First-principles data

Crystal & Space group & Theory & Result \\
\hline
La-Ag-Al compound LaAg₄Al₈ & I4/mmm & r²SCAN & imaginary part of the interband dielectric function at 3 eV 18; imaginary part of the interband dielectric function at 5 eV 4.7 \\
Sr-Ni-Cu compound Sr₂Ni₂Cu & R3̄m & r2SCAN+rVV10 & imaginary part of the interband dielectric function at 0.5 eV 70; imaginary part of the interband dielectric function at 0.75 eV 32; imaginary part of the interband dielectric function at 1 eV 21; imaginary part of the interband dielectric function at 1.25 eV 14; imaginary part of the interband dielectric function at 1.5 eV 9.2; imaginary part of the interband dielectric function at 2 eV 8.7 \\
magnesium nickel silicide (MgNiSi₂) & P2₁/m & r²SCAN & imaginary part of the interband dielectric function at 0.5 eV 25; imaginary part of the interband dielectric function at 0.75 eV 16; imaginary part of the interband dielectric function at 1 eV 16; imaginary part of the interband dielectric function at 1.25 eV 11; imaginary part of the interband dielectric function at 1.5 eV 11; imaginary part of the interband dielectric function at 2 eV 14 \\
palladium platinum telluride (Pd₂PtTe₂) & Ibam & r²SCAN & imaginary part of the interband dielectric function at 0.5 eV 79; imaginary part of the interband dielectric function at 0.75 eV 41; imaginary part of the interband dielectric function at 1 eV 36; imaginary part of the interband dielectric function at 1.25 eV 24; imaginary part of the interband dielectric function at 1.5 eV 19; imaginary part of the interband dielectric function at 2 eV 15 \\